Simulation summary

Task: estimate the HSE06 result for KBeAs [C2/m] (remark: without LO-TO splitting).
Answer: highest zone-center phonon frequency 656 cm-1

Task: estimate the HSE06 result for Mg<sub>2</sub>TiO<sub>4</sub> [P4<sub>1</sub>22].
Answer: calculated least direct gap 5.24 eV

Task: estimate the r²SCAN+rVV10 result for BaPtH4 [P21/c].
Answer: density 6.69 g/cm³, energy above competing phases 9 meV/atom and cohesive energy 3.59 eV/atom

Q: What does r2SCAN give for LiBF<sub>4</sub> [I-4]?
A: The electronic permittivity is 1.55, the lowest optical vibration at Γ is 59 cm⁻¹, the highest vibration at Γ, with the longitudinal shift is 1151 cm⁻¹ and the mean frequency of the polar vibrations is 157 cm⁻¹.

Task: estimate the r²SCAN+rVV10 result for CsAuI<sub>2</sub>Br [I4/mmm] (remark: or more).
Answer: electron mass in the heaviest direction 50 mₑ

Q: What does r²SCAN+rVV10 give for AgTmTe2 [P3m1, #156] (remark: 4f moments left out)?
A: The net magnetic moment is 0.00 μB/atom.

Q: What does a calculation of effective masses (r²SCAN on HSE06's structure, without spin-orbit coupling) give for Rb<sub>2</sub>ThO<sub>3</sub> [C2/m]?
A: The hole mass in the lightest direction is 3.88 mₑ, the hole mass in the heaviest direction is 6.71 mₑ, the holes' distance to the next band at their edge is 0.18 eV, the electrons' least distance to the next band, among the states near their edge is 1.40 eV and the holes' least distance to the next band, among the states near their edge is 0.02 eV.

Q: What does DD-r²SCANH with spin-orbit coupling give for Sr<sub>2</sub>BeO<sub>3</sub> [Cmce]?
A: The excess of the least direct gap over the band gap by DD-r2SCANH is 0.14 eV.

Q: What does PBEsol, harmonic give for LiGaF<sub>3</sub> [P-1]?
A: The lowest optical phonon at Γ (negative if imaginary) by PBEsol is 65 cm⁻¹, the highest phonon at Γ without the LO shift by PBEsol is 586 cm⁻¹, the lowest phonon among the waves that double the cell (negative if imaginary) by PBEsol is 24 cm⁻¹, the most imaginary phonon (negative, or 0 if there is none) by PBEsol is 0 cm⁻¹, the top of the phonon spectrum by PBEsol is 619 cm⁻¹ and the mean phonon frequency by PBEsol is 277 cm⁻¹.

Task: estimate the anisotropic Eliashberg theory in PBEsol result for Zr4Nb5WAl2 [Amm2].
Answer: superconducting temperature by anisotropic Eliashberg theory 15.3 K

Q: What does a learned potential, quasi-harmonic to first order, on a structure that the potential relaxed and DFT didn't give for Zr<sub>3</sub>V<sub>2</sub>Sn<sub>3</sub>B [P6<sub>3</sub>/mcm]?
A: The thermal expansion along c at 300 K by a learned potential is 8.9 10⁻⁶/K.

Task: estimate the r2SCAN result for CaGa [Pm-3m].
Answer: width of the hyperbolic range of photon energy 0.00 eV, chroma C* 15, redness a* 2, yellowness b* 15, least plasma energy over polarisations 6.65 eV and share of sunlight that a flat surface absorbs 31 %